With r2SCAN molecular dynamics, we obtain for the recoil ejection of Ga from the surface of clean (110) surface of GaAs (kick 25° from the outward normal at a random open azimuth to the Ga atom, which has 3 Ga-As bonds to the surface and lies 0.66 Å below the highest atom, 1.35 nm² cell at 0 K, one trajectory after a recoil of 6.752 eV) a rise of the Ga (at 128.36 fs) of 3.56 Å, a rise of the Ga (at 154.63 fs) of 4.04 Å and a rise of the Ga (at 188.46 fs) of 4.57 Å.